We ran PET-OMat-S (machine-learned potential) on Hf3ZrN4 (C2/c) and found that its shear modulus (Hill average) is 134.5 GPa, its Young's modulus (Hill average) is 342.0 GPa, its highest zone-centre vibration of the computed cell is 505.1 cm⁻¹, its Poisson's ratio (Hill average) is 0.271, its longitudinal speed of sound in a polycrystal is 5.967 km/s and its transverse speed of sound in a polycrystal is 3.343 km/s.

When Na3YCl6 (R-3) is calculated with PET-MAD-S 1.6+D3(BJ) (machine-learned potential), the shear modulus (Hill average) is 9.68 GPa, the Young's modulus (Hill average) is 25.54 GPa, the elastic constant C11 is 30.52 GPa, the elastic constant C12 is 14.98 GPa, the elastic constant C13 is 21.47 GPa and the elastic constant C33 is 42.82 GPa.

When BaSrLa2Cu2S6 (Amm2) is calculated with PET-OMat-S+D3(BJ) (machine-learned potential), the shear modulus (Hill average) is 20.77 GPa, the Young's modulus (Hill average) is 55.03 GPa, the highest zone-centre vibration of the computed cell is 309.0 cm⁻¹, the Poisson's ratio (Hill average) is 0.324, the longitudinal speed of sound in a polycrystal is 4.064 km/s and the transverse speed of sound in a polycrystal is 2.072 km/s.

We ran PET-MAD-S 1.6 (machine-learned potential) on Li3TeF (Pm-3m) and found that its shear modulus (Hill average) is 32.66 GPa, its Young's modulus (Hill average) is 77.27 GPa, its elastic constant C11 is 81.94 GPa, its elastic constant C12 is 19.98 GPa, its elastic constant C44 is 33.82 GPa and its Poisson's ratio (Hill average) is 0.183.